DFT results

Task: estimate the HSE06-D3(BJ)//r2SCAN+rVV10 result for a neutral S atom on Si's site in hydrogen-terminated Si(001)-2×1 surface, in-plane strain +1.5% (positive = tensile) (2.44 nm² cell) (remark: r2SCAN+rVV10 missed its lab check; includes a rearrangement of the surface; may include the trapping of the dopant's carrier).
Answer: segregation energy from layer 9 to the surface layer, negative if favorable -0.68 eV, segregation energy from layer 9 to layer 3 (between dimer rows), negative if favorable 0.05 eV and E<sub>seg</sub>, 9th → 3rd layer, under a dimer row (negative if favorable) -0.40 eV